{"formula": "ZB GaAs", "case": "B-O pair (BGa–OAs), charge -1, Cs symmetry", "xc": "PBEsol at r2SCAN's lattice", "O–B bond length at the defect (64-site supercell, single k-point) [Å]": 1.321}